1. Pt3GeSi5 in Imm2, No. 44: PBE formation energy -0.40 eV/atom
2. GaTeCl in Pnnm, No. 58: DD-r²SCANH with spin-orbit coupling excess of the least direct gap over the band gap by DD-r2SCANH 0.08 eV
3. Ba2NiTiO6 in R-3m, No. 166: r²SCAN+rVV10 density 6.28 g/cm³, cohesive energy 5.84 eV/atom
4. Cd2GeSe4 in I-4, No. 82: r²SCAN+rVV10 lowest optical vibration at Γ 53 cm⁻¹, highest vibration at Γ, with the longitudinal shift 297 cm⁻¹
5. half-Heusler TiRuSb in F-43m, No. 216: r²SCAN+rVV10 magnetic moment 0.28 μB/atom
6. TaMoN in P4/nmm, No. 129: r2SCAN density 13.06 g/cm³, energy above competing phases 19 meV/atom, cohesive energy 7.01 eV/atom, states at Fermi level 0.23 per eV per atom
7. NaGeTe in P4/nmm, No. 129: r2SCAN formation energy -0.24 eV/atom
8. Y2Os3Be in P63/mmc, No. 194: r2SCAN formation energy -0.26 eV/atom